First-principles data

[r2SCAN+rVV10 with HSE06 band edges] hexagonal HfB2(11-20) on hexagonal GaN(11-20) (remark: this method failed a lab check: a barrier's change between two metals on one substrate): n-type SBH = 0.466 eV, p-type SBH = 2.73 eV
[an estimate of the branch point (r2SCAN+rVV10)] tetragonal ordered Mg0.5Hg0.5Te [I-42d]: charge neutrality level (CNL) measured from the top of the valence band = 0.98 eV
[r2SCAN+rVV10] monolayer Bi2Se3 on Ni(100) (remark: the sheet didn't stay whole): unrelaxed W_sep = 4.43 J m⁻², height of the monolayer above the substrate surface = 1.56 Å, contact work function = 5.02 eV, vacuum level shift on adding the 2D layer = -0.0784 eV
[r2SCAN+rVV10 with HSE06 band edges] Pmc21 AlInN2(100) [wurtzite (11-20)] on I-42d MgSiAs2(100): ΔEv (AlInN2 relative to MgSiAs2) = -0.552 eV, ΔEc (AlInN2 relative to MgSiAs2) = 0.206 eV
[r2SCAN+rVV10] Fm-3m Th(100) on Fm-3m PaAs(100): interface separation energy = 1.98 J m⁻², smallest cross-interface atomic separation = 2.88 Å, work function of Th minus that of PaAs = -0.00138 eV
[DFT-r2SCAN] hexagonal Hf5AlSn3 [P63/mcm]: mean atomic volume = 21 Å³ per atom
[DFT-r2SCAN] rhombohedral Hf4Os3Zn [R-3m]: modulus of rigidity (G) = 95 GPa, modulus of elasticity = 246 GPa
[r2SCAN+rVV10 with HSE06 band edges] rhombohedral Ba2BiSbO6(11-20) with a cubic CdS(110) overlayer: ΔEv (CdS relative to Ba2BiSbO6) = 0.0677 eV, ΔEc (CdS relative to Ba2BiSbO6) = -0.524 eV
[r2SCAN+rVV10 with HSE06 band edges] cubic ZnTe(110) with a tetragonal CuAlTe2(110) overlayer: ΔEv (CuAlTe2 relative to ZnTe) = 0.166 eV, ΔEc (CuAlTe2 relative to ZnTe) = 0.243 eV
[r2SCAN+rVV10] cubic Ar(111)/orthorhombic Ca3AsN(100) junction: interface separation energy = 0.167 J m⁻², smallest cross-interface atomic separation = 3.09 Å, interface dipole Δ = -0.521 eV
[r2SCAN+rVV10] hexagonal MoSe2(0001)/rhombohedral Bi2Te3(0001) junction: interface separation energy = 0.265 J m⁻², smallest cross-interface atomic separation = 3.65 Å, interface dipole Δ = 0.0531 eV
[r2SCAN+rVV10] orthorhombic Ba3GeO(010)/rhombohedral CaCN2(01-12) junction: interface separation energy = 0.561 J m⁻², smallest cross-interface atomic separation = 2.22 Å, interface dipole Δ = -0.0696 eV
[r2SCAN+rVV10] R-3m RbLaO2(0001) on R-3m RbNdO2(0001), fit 2: interface separation energy = 1.44 J m⁻², smallest cross-interface atomic separation = 2.93 Å, interface dipole Δ = -0.0967 eV
[r2SCAN+rVV10] P42/mnm IrO2(110) on P-3m1 MgI2(0001) (remark: this method failed a lab check: work of separation): interface separation energy = 0.341 J m⁻²
[r2SCAN+rVV10] hexagonal V2GaC(0001)/orthorhombic MgSiN2(010) junction: smallest cross-interface atomic separation = 1.88 Å, interface dipole Δ = 1.39 eV
[DFT-r2SCAN] hexagonal Mo7C3 [P63]: bulk elastic modulus = 301 GPa